Computed values

When an O atom (neighbours Ga at 1.84 Å (which has 4 O), Zn at 2.00 Å (4 O), In at 2.11 Å (5 O)) in amorphous InGaZnO4 (cooled at 270 K/ps) (defect-free, quenched sample 1) is calculated with LAK ΔSCF on r2SCAN geometries (remark: not checked against measurements; a learned potential made the glass), the O 1s core-level shift (CLS) from the mean O binding energy in the pristine film is -0.40 eV.